Computed values

We ran TM on Sc₃Zn₄Al₂ (space group C2/m) (remark: doubtful: it includes the strain energy of another functional's geometry) and found that its energy of formation is -0.40 eV/atom.
We ran HSE06 on the Cl_Te defect in ZnTe (zinc telluride) (Cl doping level: 3.7%) and found that its calculated widest gap near the Fermi level is 1.846 eV and its calculated gap between filled and empty levels is 0.000 eV. In experiments on undoped ZnTe (cubic, F-43m), the band gap is 2.25 eV (300 K).
We ran v2-sregTM on the (110) surface plane of Pd₄CuIn (space group C2/m) (10.4 Å thick film) and found that its work function is 4.75 eV.
We ran r2SCAN+SOC on the Sb_Bi defect (8-fold site) in CaCuBi₂ (space group P4/nmm) (on 1 of 16 sublattice sites) (remark: doubtful) and found that its density of states within about 0.4 eV of the Fermi level is 0.408 states/eV per atom.
We ran LDA on Zn₅Cd₃Hg₂Se₂Te₈ (space group Pm) and found that its calculated band gap is 0.00 eV.
We ran PBEsol on the V_Ru⁰ defect in NbRuFePt (space group Pmmm) (32 atoms per supercell, pure elements as reference) and found that its defect formation energy is 1.98 eV.
We ran LDA on Nb₃VMo₂Si₄ (space group Amm2) (remark: doubtful: it includes the strain energy of another functional's geometry) and found that its energy of formation is -0.54 eV/atom.
We ran optB88-vdW on an isolated sheet of PtSSe (space group R-3m) (thickness 1 layer) (remark: doubtful) and found that its ionization energy is 5.64 eV.